[B3LYP-D4/C-PCM with no outer waters] [Zr(C2H3O2)(OH)(H2O)5]2+ cation in aqueous media, dodecahedral, singlet, ligand bound by 2 carboxyl O; ligand, in any protonation state: acetate: highest vibrational wavenumber in the harmonic approximation = 3814 cm^-1